Sc-doped wurtzite GaN with Sc on 8.33% of cation sites, (0001) film at +3% biaxial strain, one quasi-random Ga44Sc4N48 cell | r2SCAN+rVV10 | density 5.642 g/cm³ | effective polar phonon frequency (perpendicular to c) 508 cm-1 | effective polar phonon frequency (along c) 486 cm-1
Zr-doped wurtzite Al0.75Sc0.25N with Zr on 6.25% of cation sites and charge-compensating vacancies on 2.08% of cation sites, stress-free, one quasi-random Al32Sc12Zr3N48 cell | r2SCAN+rVV10 | density 3.545 g/cm³ | effective polar phonon frequency (perpendicular to c) 607 cm-1 | effective polar phonon frequency (along c) 447 cm-1